| Compound | System | Theory | Remark | Shortest bond distance from the C atom, to a neighboring Ti [Å] | q$_{B}$(C), the net Bader charge [e] |
|---|---|---|---|---|---|
| C_N in the TiN(001)/m-HfO$_{2}$(010)/TiN(001) stack with 3.7 excess O per nm² | electrode termination layer at interface 1, number of Ti neighbours = 5, sheet density 9.4×10¹³/cm² | DFT (r2SCAN) | one site in one model | 2.08 | -1.74 |